DFT results

| formula | symmetry | case | functional | remark | formation energy [eV] |
|---|---|---|---|---|---|
| Pb₇S₅Se₂ | R3̄m | neutral Se vacancy (VSe), 42-atom supercell, elemental reference states | r2SCAN | - | 2.49 |
| YZnSbO | P4/nmm | neutral Y vacancy, 32-atom cell, from the pure elements | SevenNet-0 (machine-learned potential) | - | 5.31 |
| Zr3PtCu2Al3 | P31m | neutral Cu vacancy, 27-atom cell, from the pure elements | r2SCAN | - | 2.21 |
| Zr4V2C3N3 | P3m1 | neutral C vacancy (site 2 of 3), 36-atom cell, from the pure elements | LDA | doubtful: it includes the strain energy of another functional's geometry | 1.40 |
| ordered In₀.₆₂₅Al₀.₃₇₅As | P222 | neutral Al antisite on the In site (AlIn) (site 3 of 4), 32-atom supercell, elemental reference states | PBEsol | - | -0.50 |
| CsCl-type ZnZr | - | neutral Zr vacancy (VZr), Zr-rich limit, 32-atom supercell | r2SCAN | - | 2.40 |
| In₂Ga₂PSb₃ | P3m1 | neutral In antisite on the Ga site (InGa) (next to 1 P and 3 Sb), 32-atom supercell, elemental reference states | optB88-vdW | doubtful: it includes the strain energy of another functional's geometry | 0.39 |
| Ba₂CoAgN | P4/mmm | neutral Ag vacancy (VAg), 30-atom supercell, elemental reference states | PBEsol | - | 0.27 |
| ZrNi6Al | P4/mmm | neutral Zr vacancy, 32-atom cell, from the pure elements | PBEsol | - | 4.79 |
| SnGe3Si6 | Imm2 | neutral Si vacancy (site 6 of 6), 30-atom cell, from the pure elements | HSE06 | doubtful: it includes the strain energy of another functional's geometry | 1.44 |
| Cs₂SrMnBr₆ | P3̄m1 | neutral Mn self-interstitial (Mnᵢ), 30-atom supercell, elemental reference states | HSE06 | doubtful: it includes the strain energy of another functional's geometry | 2.93 |
| ZrMoSeTe₃ | P3m1 | neutral Zr vacancy (VZr), 24-atom supercell, elemental reference states | HSE06 | doubtful: it includes the strain energy of another functional's geometry | 4.14 |
| SnGe₈C | Cm | neutral Ge vacancy (VGe) (site 5 of 8), 30-atom supercell, elemental reference states | BEEF-vdW | doubtful: it includes the strain energy of another functional's geometry | -0.72 |
| NaBa₂Ta₃O₉ | P3̄m1 | neutral Ba vacancy (VBa), 30-atom supercell, elemental reference states | MACE-MPA-0 (machine-learned potential) | - | 1.44 |
| Bi₄Sb₂SeTe₈ | - | neutral Bi vacancy (VBi) (next to 2 Se and 4 Te) in a sheet, 30-atom supercell, elemental reference states | r²SCAN+D3(BJ)-ATM | doubtful: it includes the strain energy of another functional's geometry | 2.07 |
| InGaPAs | P-4m2 | neutral P-on-As antisite, 32-atom cell, from the pure elements | PBEsol | - | -0.11 |
| Ga₂Al₅P₇ | Imm2 | neutral Al self-interstitial (Alᵢ), 28-atom supercell, elemental reference states | MACE-MPA-0+D3(BJ) (machine-learned potential) | - | 2.78 |
| NiAgAl₃ | R3m | neutral Ni antisite on the Al site (NiAl) (next to 3 Ni), 35-atom supercell, elemental reference states | r2SCAN | - | -0.06 |
| MnGe₂Cl₆ | C2/m | neutral H at an interstitial site (Hᵢ), 27-atom supercell, elemental reference states | LDA | doubtful: it includes the strain energy of another functional's geometry | 0.88 |
| ZrTiPd | P4/mmm | neutral Zr vacancy (VZr), 54-atom supercell, elemental reference states | r²SCAN+SOC | - | 3.26 |
| Nb3Mo3SnGe | R3 | neutral N interstitial, 32-atom cell, from the pure elements | r²SCAN+SOC | doubtful: it includes the strain energy of another functional's geometry | 0.70 |
| Sc₈C₃Se₃O | R3̄m | neutral N at an interstitial site (Nᵢ), 30-atom supercell, elemental reference states | LDA | doubtful: it includes the strain energy of another functional's geometry | -3.84 |
| Nb2W2S7Te | P1 | neutral Nb vacancy (4-fold site), 24-atom cell, from the pure elements | rVV10 | - | 3.91 |
| Au3Ag2 | I4/mmm | neutral Au vacancy (next to 4 Ag and 8 Au), 25-atom cell, Ag-rich | r²SCAN+SOC | doubtful: it includes the strain energy of another functional's geometry | 0.63 |
| Mg₆CuGa₂ | P6̄2m | neutral Mg vacancy (VMg) (12-fold site), 27-atom supercell, elemental reference states | mBEEF | doubtful: it includes the strain energy of another functional's geometry | 1.04 |
| BaPd2Au4 | I4/mmm | neutral Au vacancy, 28-atom cell, from the pure elements | PBEsol | - | 0.85 |
| SrMg₄Ge₃ | P4/mmm | neutral Ge vacancy (VGe) (8-fold site), 32-atom supercell, elemental reference states | MACE-MPA-0 (machine-learned potential) | - | 1.82 |
| TiMo₂Si₂C₅ | P3m1 | neutral C vacancy (VC) (site 2 of 5), 40-atom supercell, elemental reference states | HSE06 | doubtful: it includes the strain energy of another functional's geometry | 0.73 |
| CsRb₂IrO₄ | I4̄m2 | neutral O self-interstitial (Oᵢ), 32-atom supercell, elemental reference states | PBEsol | - | -0.60 |
| ScNbRuRh | F-43m | neutral Ru vacancy, 32-atom cell, from the pure elements | PET-MAD-S 1.6 (machine-learned potential) | - | 2.02 |
| ScIr₆Si₄ | P6̄m2 | neutral Ir vacancy (VIr) (4-fold site), 33-atom supercell, elemental reference states | vdW-DF-cx | doubtful: it includes the strain energy of another functional's geometry | 1.71 |
| Ba₂ZrMoO₆ | I4/mmm | neutral Ba vacancy (VBa), 30-atom supercell, elemental reference states | WC | doubtful: it includes the strain energy of another functional's geometry | 4.56 |